gaseous Mn(CF3)(CO)4, name: tetracarbonyl(trifluoromethyl)manganese by ωB97M-V//ωB97X-D3(BJ) -> weight of Mn-centered 3d orbitals in the vertical-ionization hole orbital 77 %, weight of O-centered 2p orbitals in the vertical-ionization hole orbital 12 %, weight of C-centered 2p orbitals in the vertical-ionization hole orbital 9 %, root-mean-square radius of the orbital emptied on vertical ionisation 1.4 Å